We ran HSE06@PBE on a (100)-oriented surface of tetragonal KLi2PS4 (I-42m) (16.3 Å film) and found that its electron affinity is 3.06 eV.
When a (11-20)-oriented surface of trigonal Ge5Si (P3m1) (4.0 Å film, hydrogen-capped) is calculated with HSE06@PBE, the electron affinity is 2.83 eV.
We ran GGA-PBEsol on a (11-20)-oriented surface of trigonal ordered MgS0.5Se0.5 (P3m1) (4.1 Å film) and found that its electron affinity is 2.98 eV.
When a (100)-oriented surface of alpha-cristobalite silicon(IV) oxide (P4_12_12) (10.1 Å film) is calculated with GGA-PBE, the electron affinity is 4.22 eV. Experimentally, SiO2 (amorphous) has an electron affinity of 0.9 eV (300 K, approximate).
When a (010)-oriented surface of orthorhombic Al3P2As (Imm2) (11.8 Å film) is calculated with r²SCAN, the electron affinity is 4.32 eV.
When the (001) surface of LuTaO4 (P2/c) (5.2 Å film) is calculated with HSE06@PBE, the electron affinity is 3.01 eV.
We ran HSE06@PBE on the (100) surface of HfO2 (Pca21) (5.2 Å film) and found that its electron affinity is 2.68 eV. In experiments on HfO2 (phase not stated), the electron affinity is 2.7 eV.
We ran GGA-PBE on the (11-20) surface of MgCdSe2 (P3m1) (4.3 Å film) and found that its electron affinity is 3.59 eV.
We ran GGA-PBEsol on a (010)-oriented surface of orthorhombic caesium lead bromide (9.1 Å film) and found that its electron affinity is 2.76 eV.
We ran GGA-PBE on a two-dimensional (2D) nanosheet of orthorhombic ordered Sn0.5Ge0.5Se (Pmc2_1) (2 layers) (remark: doubtful) and found that its electron affinity is 3.37 eV.
When a two-dimensional (2D) nanosheet of trigonal HfSSe (P3m1) (5 layers) is calculated with GGA-PBE, the electron affinity is 5.10 eV.
We ran HSE06@PBE on a (11-20)-oriented surface of rhombohedral thallium bismuth ditelluride (R-3m) (9.0 Å film) and found that its electron affinity is 3.67 eV.
We ran GGA-PBE on a (0001)-oriented surface of corundum-type diindium trioxide (R-3c) (7.2 Å film) and found that its electron affinity is 5.04 eV. In the lab, In2O3 (Ia-3) shows an electron affinity of 4.5 eV.
When a (110)-oriented surface of orthorhombic AgCu3O2 (Cmce) (8.7 Å film) is calculated with GGA-PBEsol, the electron affinity is 5.35 eV.
We ran PBEsol+D3 on a two-dimensional (2D) nanosheet of rhombohedral InSbSTe2 (R3m) (1 layer) (remark: doubtful) and found that its electron affinity is 4.92 eV.
When a sheet of InTeI is calculated with HSE06@PBE, the electron affinity is 3.94 eV.
We ran PW91 on the (10-10) surface of 4H-SiC (P63mc) (10.7 Å film, hydrogen-capped) and found that its electron affinity is 2.47 eV.
When the (010) surface of MgCd2HgSe4 (Cm) (6.4 Å film) is calculated with AM05, the electron affinity is 3.97 eV.
We ran HSE06+D3(BJ) on the (110) surface of γ-CuI (F-43m) (6.3 Å film) and found that its electron affinity is 3.73 eV. In experiments on CuI (F-43m), the electron affinity is 2.1 eV.
When a (11-20)-oriented surface of hexagonal CaCuP (P6_3/mmc) (6.0 Å film) is calculated with GGA-PBEsol, the electron affinity is 3.65 eV.
We ran GGA-PBEsol on the (11-20) surface of In4GaP5 (R3m) (6.1 Å film) and found that its electron affinity is 4.73 eV.
We ran GGA-PBEsol on a (010)-oriented surface of orthorhombic In2AlP3 (Imm2) (6.1 Å film) and found that its electron affinity is 4.68 eV.
We ran GGA-PBE on a (11-20)-oriented surface of rhombohedral MgHgSeTe (R3m) (8.9 Å film) and found that its electron affinity is 3.97 eV.
We ran GGA-PBEsol on a (010)-oriented surface of monoclinic ordered PbS0.5Te0.5 (C2/m) (4.4 Å film) and found that its electron affinity is 3.35 eV.
We ran PBE+D2 on a (010)-oriented surface of orthorhombic GeSi5 (Imm2) (17.4 Å film, hydrogen-capped) and found that its electron affinity is 3.74 eV.
We ran HSE06@PBE on the (100) surface of rutile GeO2 (P42/mnm) (6.7 Å film) and found that its electron affinity is 6.02 eV.
When the (010) surface of BeZnSTe (Cm) (5.8 Å film) is calculated with LDA, the electron affinity is 4.12 eV.
When a (100)-oriented surface of tetragonal zirconium(IV) oxide (P4_2/nmc) (5.4 Å film) is calculated with HSE06@PBE, the electron affinity is 1.52 eV. Experimentally, ZrO2 (phase not stated) has an electron affinity of 2.5 eV.
When the (100) surface of orthorhombic ZnSiN2 (Pna21) (13.1 Å film) is calculated with GGA-PBEsol, the electron affinity is 3.50 eV.
We ran GGA-PBEsol on a (010)-oriented surface of fergusonite yttrium orthoniobate (16.4 Å film) and found that its electron affinity is 3.83 eV.
When a (11-20)-oriented surface of trigonal lanthanum yttriate (P3m1) (9.5 Å film) is calculated with HSE06@PBE, the electron affinity is 1.10 eV.
When a two-dimensional (2D) nanosheet of monoclinic SnGeSeTe (Pm) (1 layer) is calculated with rev-vdW-DF2 (remark: doubtful), the electron affinity is 3.51 eV.